*CH2N → *HCN + *H on NiAl(100) (Al-terminated) / RPBE//rev-vdW-DF2 (remark: the barrier may be too low, as DFT didn't follow the whole path) / activation barrier from the adsorbed reactant 0.72 eV
loss of one O atom from adsorbed HCHO to the Ir(111) surface, leaving CH2* and O*, at a CO precoverage of 7.8 per nm², periodic surface cell of 1.03 square nanometres / optB88-vdW//rev-vdW-DF2 (remark: the same calculation in rev-vdW-DF2 missed its lab check on clean surfaces' barriers; the layer rearranges into a higher form than its reference, and a lower one may exist) / activation barrier from the adsorbed reactant 1.10 eV / reverse activation barrier from the separately adsorbed products 0.94 eV / energy of the transition state relative to the gas-phase reactant 0.43 eV / energy of the transition state less that on the clean surface, both relative to the gas 0.51 eV
SiH2F* → SiHF* + H* on the Ni/Si-terminated NiSi(010) surface (lattice parameters b < a < c) / RPBE//rev-vdW-DF2 (remark: a bond is so stretched that an adsorbate may be little more than its pieces; the saddle has no imaginary mode on a rigid slab; the barrier may be too low, as DFT didn't follow the whole path) / activation barrier from the adsorbed reactant 0.16 eV
reaction Ni(EtCp)* → Ni* + (EtCp)* on Al-terminated Ni2Al3(10-11) / rev-vdW-DF2 (remark: this method missed its lab check; the surface itself rearranges; DFT didn't follow the whole path) / activation barrier from the adsorbed reactant 1.77 eV
AlClI3* → AlClI2* + I* on D0₂₃-ZrAl3(110), Al-terminated / rev-vdW-DF2 (remark: this method missed its lab check; an earlier saddle may be higher) / activation barrier from the adsorbed reactant 0.02 eV
reaction Ru(EtCp)(dmpd)* → Ru(CH3C(CH2)CHC(CH2)CH2)(EtCp)* + H* on Ru(10-15) precovered with 1.2 (EtCp) per nm², 1.69 nm² cell, dmpd: 2,4-dimethylpentadienyl / optB88-vdW//rev-vdW-DF2 (remark: the same calculation in rev-vdW-DF2 missed its lab check on clean surfaces' barriers) / activation barrier from the adsorbed reactant 0.80 eV / energy of the transition state relative to the gas-phase reactant -3.07 eV
elimination of one N(CH3)2 ligand from surface-bound Al(N(CH3)2)2(cyclopentadienyl), leaving Al(N(CH3)2)(cyclopentadienyl)* and N(CH3)2* on the Al-terminated (100) face of RuAl / RPBE//rev-vdW-DF2 (remark: an adsorbate's ring lies on the surface, and has nearly left its metal) / activation barrier from the adsorbed reactant 0.71 eV
CH3NC(CH3)(O)NCH3(ads) → CH3NC(CH3)O(ads) + CH3N(ads) on Cu(111) / RPBE//rev-vdW-DF2 / activation barrier from the adsorbed reactant 0.29 eV
reaction MoCp2Cl2* → MoCp2Cl* + Cl* on Mo(110) precovered with 11.4 Si per nm², periodic surface cell of 1.75 square nanometres / r2SCAN+rVV10//rev-vdW-DF2 (remark: the same calculation in rev-vdW-DF2 missed its lab check on clean surfaces' barriers; the surface itself rearranges) / activation barrier from the adsorbed reactant 0.30 eV
the reaction SiH3N(CH3)2* → SiH2N(CH3)2* + H* on Si-terminated IrSi(011) (axes b < a < c) precovered with 19.1 Ir per nm², 1.57 nm² cell / optB88-vdW//rev-vdW-DF2 (remark: the same calculation in rev-vdW-DF2 missed its lab check on clean surfaces' barriers; it may split as it lands; the saddle is mainly another motion than the bond's breaking) / activation barrier from the adsorbed reactant 0.11 eV
reaction Al(C2H5)2(hfac)* → Al(C2H5)(hfac)* + C2H5* on Al/Cu-terminated η2-CuAl(001) (axes b < c < a), hfac: hexafluoroacetylacetonate / rev-vdW-DF2 (remark: this method missed its lab check) / activation barrier from the adsorbed reactant 0.53 eV / energy of the transition state relative to the gas-phase reactant -2.34 eV
splitting of surface-bound SiH2Br2 into surface-bound SiH2Br and one bromine adatom on the silicon/titanium-terminated (131) face of C54 TiSi2 (a-axis shortest, c-axis longest) / rev-vdW-DF2 (remark: this method missed its lab check; an adsorbate has partly split; it probably has a faster way to split) / activation barrier from the adsorbed reactant 0.09 eV
dissociation of adsorbed N2H4 into 2 adsorbed NH2 on Rh(111) with 3.0 preadsorbed PF3 per nm², periodic surface cell of 1.01 square nanometres / r2SCAN+rVV10//rev-vdW-DF2 (remark: the same calculation in rev-vdW-DF2 missed its lab check on clean surfaces' barriers; the slab's lower magnetic state isn't used) / activation barrier from the adsorbed reactant 0.61 eV / reverse activation barrier from the separately adsorbed products 1.91 eV / energy of the transition state less that on the clean surface, both relative to the gas -0.12 eV
the reaction Hf(NH3)Cl* → Hf(NH3)* + Cl* on Hf/N-terminated HfN(100) / RPBE//rev-vdW-DF2 / activation barrier from the adsorbed reactant 0.65 eV
elementary step SiH2Cl2* → SiH2Cl* + Cl* on CoSi2(111) (Si termination) with N,N'-diisopropylacetamidinate pre-adsorbed at 1.3 per nm², 1.49 nm² cell, iPr-amd: N,N'-diisopropylacetamidinate / r2SCAN+rVV10//rev-vdW-DF2 (remark: the same calculation in rev-vdW-DF2 missed its lab check on clean surfaces' barriers) / activation barrier from the adsorbed reactant 0.94 eV / reverse activation barrier from the separately adsorbed products 2.11 eV / energy of the transition state relative to the gas-phase reactant 0.57 eV
fragmentation SiH2OCH3(a) → CH3O(a) + SiH2(a) on (210)-oriented HfSi with silicon termination (axis convention b < c < a) / optB88-vdW//rev-vdW-DF2 (remark: the same calculation in rev-vdW-DF2 missed its lab check) / activation barrier from the adsorbed reactant 0.50 eV
the reaction Si(CH3)(CHCH2)* → SiCH3* + CH2CH* on Al/Cu-terminated θ-CuAl2(101) / r2SCAN+rVV10//rev-vdW-DF2 (remark: the same calculation in rev-vdW-DF2 missed its lab check; the surface itself rearranges) / activation barrier from the adsorbed reactant 0.68 eV
reaction Pt(CH2CHCH2)2* → Pt(CH2CHCH2)* + CH2CHCH2* on Si-terminated PtSi(011) (axes b < a < c) precovered with 17.7 Pt per nm², periodic surface cell of 1.58 square nanometres / r2SCAN+rVV10//rev-vdW-DF2 (remark: the same calculation in rev-vdW-DF2 missed its lab check on clean surfaces' barriers; the surface itself rearranges) / activation barrier from the adsorbed reactant 0.29 eV / energy of the transition state relative to the gas-phase reactant -3.36 eV
reaction Ni(CO)4* → Ni(CO)3* + CO* on Ni-terminated δ-Ni2Si(100) (axes b < a < c) precovered with 3.8 CO per nm², periodic surface cell of 1.05 square nanometres / optB88-vdW//rev-vdW-DF2 (remark: the same calculation in rev-vdW-DF2 missed its lab check on clean surfaces' barriers; the layer rearranges into a higher form than its reference, and a lower one may exist; it may split as it lands; only an estimate, as no saddle converged) / activation barrier from the adsorbed reactant 0.08 eV
the reaction Co(CH2CHCH2)(CO)3* → Co(CH2CHCH2)(CO)2* + CO* on Co/Si-terminated CoSi(100) precovered with 5.1 I per nm², 1.56 nm² cell / rev-vdW-DF2 (remark: this method missed its lab check on clean surfaces' barriers) / activation barrier from the adsorbed reactant 1.71 eV / energy of the transition state relative to the gas-phase reactant 1.33 eV
the reaction Ti(CH3CH(CH3)O)4* → Ti(CH3CH(CH3)O)3* + CH3CH(CH3)O* on Si/Ti-terminated Ti5Si3(0001) / rev-vdW-DF2 (remark: this method missed its lab check; the program warned about an electronic state) / activation barrier from the adsorbed reactant 0.38 eV / energy of the transition state relative to the gas-phase reactant -3.36 eV
MoOBr2* → MoOBr* + Br* on O-precovered, Si-terminated Mo3Si(110) (11.8 O/nm²), periodic surface cell of 1.35 square nanometres / r2SCAN+rVV10//rev-vdW-DF2 (remark: the same calculation in rev-vdW-DF2 missed its lab check on clean surfaces' barriers; the surface itself rearranges; the layer rearranges into a higher form than its reference, and a lower one may exist; the layer has a lower arrangement that the search missed; the saddle has no imaginary mode on a rigid slab) / activation barrier from the adsorbed reactant 0.22 eV